Calculated properties

ZrTi3O8 (space group C222); rigid-ion Morse (force field); mixing enthalpy with respect to I41/amd TiO$_2$ and I41/amd ZrO$_2$ 12.62 meV/atom